{"formula": "FeCo2Ge4", "sg": "C2/m", "case": "+1.6% biaxial strain in the (001) plane", "xc": "DFT (PBEsol)", "cell volume per atom [Å³/atom]": 14.5}
{"formula": "Ga2ZnCu2S5", "sg": "Cm, No. 8", "xc": "MACE-MPA-0+D3(BJ) (machine-learned potential)", "cell volume per atom [Å³/atom]": 18.7}
{"formula": "PtSnTiSe6", "sg": "P3m1, No. 156", "case": "+2% uniaxial strain along [1-100]", "xc": "r2SCAN+D3(BJ)", "cell volume per atom [Å³/atom]": 23.4}
{"formula": "YPd5Al4", "sg": "P4/mmm", "xc": "DFT (PBEsol)", "cell volume per atom [Å³/atom]": 15.2}